DFT-PBE gives W5Mo2 (Fmmm) a bulk modulus of 291 GPa.
GFN1-xTB (tight binding) predicts that rock salt GaN has a bulk modulus of 110 GPa. Experimentally, GaN (Fm-3m) has a bulk modulus of 208 GPa (NaCl type, bulk material, high-pressure phase, high-pressure X-ray diffraction).
PBE+D3(BJ) predicts that WSeTe (P-6m2) has a bulk modulus of 54 GPa.
MACE-MPA-0 (machine-learned potential) predicts that SiGe (P63/mmc) has a bulk modulus of 77 GPa.
MACE-MPA-0 (machine-learned potential) gives NiAl5 (R-3c) a bulk modulus of 96 GPa.
MACE-MPA-0 (machine-learned potential) gives CoPt2Ni3 (Cm) a bulk modulus of 217 GPa.
PET-OMat-S (machine-learned potential) gives HfCrN2 (P4/mmm) a bulk modulus of 219 GPa.
EAM (force field) gives Pd3Cu (I4/mmm) a bulk modulus of 179 GPa.
CHGNet 0.3.0 (machine-learned potential) predicts that Ga4As3N (P-43m) has a bulk modulus of 41 GPa.
DFT-PBEsol predicts that Pd has a bulk modulus of 205 GPa. As measured, it has a bulk modulus of 180.8 GPa (300 K).
PET-OMAD-S (machine-learned potential) gives MoTiN (Pmn21) a bulk modulus of 241 GPa.
PET-OMat-S+D3(BJ) (machine-learned potential) gives HfPtS4 (P3m1) (on the lattice of HfSnS4) a bulk modulus of 25 GPa.
PET-OMat-S (machine-learned potential) gives A15 Nb3Ge (Pm-3n) a bulk modulus of 161 GPa.
DFT (r2SCAN) predicts that Au (Fm-3m) has a bulk modulus of 154 GPa. When it is measured, the bulk modulus is 173.2 GPa (298 K, isothermal).
SevenNet-0 (machine-learned potential) predicts that LiBiSn2O6 (R3) has a bulk modulus of 105 GPa.
DFT-PBEsol predicts that VWO4 (I-4m2) has a bulk modulus of 211 GPa.